CaGe2O5 (space group Pbam)
functional: M06
calculated largest energy gap near the Fermi level: 5.617 eV
calculated gap between the highest occupied and lowest unoccupied levels: 5.617 eV

LaRhPdGa2 (space group I-4m2), substitutional gold on the palladium site, substituted fraction x = 1/5
functional: DFT-PBEsol
density of states within about 0.4 eV of the Fermi energy: 0.620 states/eV per atom

Ti2Rh (space group I4/mmm), substitutional lithium on the rhodium site, substituted fraction x = 1/9
functional: DFT (r2SCAN)
a-axis length: 3.049 Å
c lattice constant: 9.852 Å
⟨d_NN⟩ (dopant site, 8-fold coordination): 2.681 Å
volume change per atom: 0.374 %

LaYPd4Al2 (space group P-6m2), neutral palladium self-interstitial, 32-atom simulation cell
functional: DFT (r2SCAN)
density of states within about 0.4 eV of the Fermi energy: 0.515 states/eV per atom

K3F2Br (space group Immm), (100) surface, 8.5 Å film
functional: HSEsol
E_vac − E_VBM: 5.9 eV

SrScAgSSe2 (space group Cmcm)
functional: HISS
calculated band-gap energy: 2.3 eV

MgZn2SnSe4 (space group I-42m)
functional: DFT (r2SCAN)
remark: doubtful: the cell is unstable against strain in DFT
elastic tensor component C11: 59.63 GPa
elastic tensor component C12: 45.23 GPa
elastic tensor component C13: 44.69 GPa
elastic tensor component C33: 68.04 GPa
elastic tensor component C44: -38.71 GPa

ordered Hf2.5Zr0.5ZnO (space group Amm2)
functional: DFT-PBEsol
E_f: -1.2 eV/atom

ordered ThTlAuSe0.5S2.5 (space group Amm2)
functional: DFT (r2SCAN)
remark: doubtful
m_e*: 0.78 m₀

Y3PdAuAgIn3 (space group P3), neutral antisite indium on the yttrium sublattice, 27-atom simulation cell
functional: DFT-PBEsol
density of states within about 0.4 eV of the Fermi energy: 0.445 states/eV per atom

ScPtAgZn(110) slab (space group F-43m), slab thickness = 11.3 Å
functional: hybrid DFT (HSE06)
remark: doubtful: it includes the strain energy of another functional's geometry
surface energy: 1.1 J/m2

FeCoPt4Ni2 (space group I4/mmm), (100) surface, 9.5 Å film
functional: DFT-PBEsol
density of states within about 0.2 eV of the Fermi energy: 1.333 states/eV per atom
spin polarisation in the vicinity of the Fermi level: -45.33 %
maximum atom-resolved spin moment: 3.174 μB

RhPt2Cu8 (space group C2/m)
functional: vdW-DF-C09
calculated band-gap energy: 0.0 eV

ScGeBiTe4 (space group R3m)
functional: hybrid DFT (HSE06)
calculated direct gap E_g,dir: 1.120 eV

TiRh6Al5 (space group Cmmm)
functional: DFT-PBEsol
Debye temperature from elastic constants: 444.4 K

rhombohedral graphite (C) (space group R-3m), substitutional sulfur, substituted fraction x = 1/50
functional: r2SCAN+rVV10
remark: doubtful: the k-mesh, or the interpolation on it, may be too coarse
volume change per atom: 3.854 %